Calculated properties

Q: What does RPBE ΔSCF on r2SCAN+rVV10 geometries give for a surface W atom (bonded to 10 W, and to Ta of the adsorbate; level with the adsorbate-free surface's top heavy atom) beside reacted TaCl5 (split into Cl4Ta (on W) and Cl (on W)) on adsorbate-free W (110) facet (coverage = 0.88/nm2) (remark: its lab check passed, but had no case like this; other products may be lower)?
A: The core-level W 4f7/2 binding energy (from the Fermi level, calibrated to one measured line) is 30.95 eV and the core-level W 4f7/2 binding-energy shift (relative to the substrate's own line) is -0.44 eV.